Calculated properties

According to TASK on r2SCAN+rVV10 geometries, a ferroelectric Pca2_1 Hf0.5Zr0.5O2(111) film sandwiched between Ru(0001) electrodes under short-circuit conditions (6 cation planes thick, ordered alloy, hcp Ru strained to fit the film, abrupt single-domain model, polarization counted from cubic fluorite, with Si in place of all the outermost cations at its top interface, polarized toward the top interface) (remark: the same calculation in HSE06 missed its lab check; the film became distorted at an interface) has an electron barrier height for polarization directed away from the interface of 2.22 eV, an electron barrier height for polarization directed toward the interface of 2.75 eV, a p-type Schottky barrier with polarisation pointing away from the interface of 2.99 eV and a p-type Schottky barrier with polarisation pointing towards the interface of 2.46 eV.